Simulation summary

According to PET-OMAD-S (machine-learned potential), a (111)-oriented surface of metallic silver (space group No. 225) (d<sub>slab</sub> = 7.0 Å) has an E<sub>surf</sub> of 1.00 J m⁻². When Ag (Fm-3m) is measured, the mean surface energy is 1.12 J/m² (polycrystal).

At the DFT (PBE) level, a neutral Hf-site vacancy (next to 6 C) in Hf<sub>2</sub>CN (space group No. 166) (32 atoms/cell) shows a density of states within about 0.4 eV of the Fermi energy of 0.181 states/eV per atom.

At the PW91 level, a neutral Si-site vacancy (site 1 of 4) in SnSi<sub>4</sub>C<sub>5</sub> (space group No. 156) (30 atoms/cell) (remark: doubtful: the moment doesn't fit the electron count, so bands are partly filled on this k-mesh) shows a total spin magnetic moment of the cell of 1.129 μ_B and a largest atomic spin magnetic moment of 0.248 μ_B.

According to r2SCAN meta-GGA, a (10-10)-oriented surface of AgScGe (space group No. 189) (d<sub>slab</sub> = 9.8 Å) has an E<sub>surf</sub> of 1.52 J m⁻².